DFT results

La₂PtAl₃ (R3̄m) | r2SCAN | electrons per atom (filled shells, Al 3p): 2.1 | band centre from the Fermi level (filled shells, Al 3p): -2.88 eV
C₂₀H₁₆N₂O₈ (P1̄) | r2SCAN+rVV10 | elastic constant (C45): -0.4 GPa | elastic constant (C46): -1.9 GPa | elastic constant (C56): -1.5 GPa
LiAgNpCl₆ (P3̄1c) | r2SCAN+U | field gradient Vzz (Li): -0.013 ×10²¹ V/m² | field gradient's asymmetry (Li): 0.00 | quadrupole coupling size (Li): 0.012 MHz | highest NQR line (Li): 0.006 MHz | field gradient Vzz (Ag): -0.45 ×10²¹ V/m² | field gradient's asymmetry (Ag): 0.00
V₂MoO₈ (Cmm2) | r2SCAN+rVV10 | field gradient Vzz (V): -1.86 ×10²¹ V/m² | field gradient's asymmetry (V): 0.37 | quadrupole coupling size (V): 2.34 MHz | highest NQR line (V): 0.493 MHz | field gradient Vzz (Mo): 12.9 ×10²¹ V/m² | field gradient's asymmetry (Mo): 0.18
BaLaNiRuO6 (I-4) | r2SCAN+U | energy of formation: -2.36 eV per atom
C₃₂H₂₂As₂N₄O₂ (P1̄) | r2SCAN+rVV10 | distance to the next valence band: 0.13 eV
Rb₂KUO₄ (C2/m) | r2SCAN+U shifted to the HSE06 gap | onset of direct absorption at 1 per μm: 4.74 eV | calculated onset above band gap: 1.10 eV | onset of direct absorption at 10 per μm: 5.64 eV | direct absorption at 589 nm: 0.00 per μm | efficiency of an ideal solar cell 0.5 μm thick by direct absorption: 0.0 %
Rb₃PaNp₂S₆ (C2/m) | r2SCAN+rVV10 | sizes of spin moments (with spin-orbit coupling, Pa): 1.00 μB | sizes of spin moments (with spin-orbit coupling, Np): 3.56 μB
LaCo₃O₆ (C2/m) | r2SCAN+U | electron density of states mass: 4.1 m_e | effective density of conduction states at 300 K: 2.1e+20 per cm³ | distance to the next conduction band: 0.14 eV | hole mass: 3.0 m_e | hole density of states mass: 9.8 m_e | effective density of valence states at 300 K: 7.7e+20 per cm³
Pb2CdI6 (P-31m) | r2SCAN + spin-orbit coupling | valence spin splitting: 0.00 meV | valence spin splitting coefficient α: 0.00 eV Å | conduction spin splitting: 0.00 meV | conduction spin splitting coefficient α: 0.00 eV Å
Li₂Pt (P6/mmm) | r2SCAN | width of hyperbolic range: 0.43 eV | mean interband ε2 from 800 to 2500 nm: 7.2
Sr₁₃Ir₂ (P1̄) | r2SCAN | shear modulus: 8.7 GPa | Young's modulus: 21.3 GPa | Poisson ratio: 0.23 | density: 3.45 g/cm³ | hydrostatic bulk modulus: 13.0 GPa | universal anisotropy index: 0.69
GaAlO₃ (Pna2₁) | r2SCAN | mean electron mass: 0.36 electron masses
Ba₄N₂BrCl (R3̄m) | r2SCAN+rVV10 | field gradient Vzz (N): 0.89 ×10²¹ V/m² | field gradient's asymmetry (N): 0.00 | quadrupole coupling size (N): 0.440 MHz | highest NQR line (N): 0.330 MHz | field gradient Vzz (Br): 5.10 ×10²¹ V/m² | field gradient's asymmetry (Br): 0.00
BaPdPtAl (R3m) | r2SCAN | plasma frequency: 4.37 eV | rms Fermi velocity: 6.62 ×10⁵ m/s | resistivity times mean free path: 18.6 ×10⁻¹⁶ Ω m² | lowest plasma frequency: 2.66 eV | highest plasma frequency: 5.01 eV | resistivity times mean free path along best axis: 15.1 ×10⁻¹⁶ Ω m²
Ca₂Sn₃ (Cmce) | r2SCAN | resistivity times mean free path along worst axis: 50.8 ×10⁻¹⁶ Ω m²